Calculated properties

compound & symmetry & system & functional & remark & mass-weighted lattice relaxation ΔQ between the 0 and -1 charge states [amu^½ Å] & maximum ionic displacement between the 0 and -1 charge states [Å] \\
\hline
monoclinic hafnia & P2$_{1}$/c & Ta incorporated on the Hf sublattice (Ta$_{Hf}$), spin state with total moment 1 μB for defect charge 0 and 2 μB for defect charge -1 & HSE06 & - & 1.53 & 0.11 \\
β-silicon nitride & - & Si self-interstitial (Si$_{i}$), spin state with total moment 0 μB for defect charge 0 and 1 μB for defect charge -1 & r²SCAN & the spin is unsure & 4.14 & 0.67 \\